Crystal & Case & Method & Remark & Al 2p line position on the binding-energy scale (Si0.75Ge0.25 VBM at zero, calibrated to one measured line) [eV] \\
\hline
HfO2/SiO2/Si0.75Ge0.25(001) (channel strained to Si) & added Al atom (bonded to 1 O at 1.70 Å, 1 Si at 2.37 Å and 1 Ge at 2.39 Å; 0.7 Å into the Si0.75Ge0.25 from the Si0.75Ge0.25/SiO2 interface at the channel's upper face) at a Si dangling bond (backed by one Ge, one O and one Si) with Al in place of the Si (charge 0; 0.7 Å into the Si0.75Ge0.25 from the Si0.75Ge0.25/SiO2 interface at the channel's upper face) in a stack & r²SCAN ΔSCF on HSE06 geometries & atoms' shifts narrowly missed their lab check; one small model of the interface; the alloy is an ordered stand-in & 73.58 \\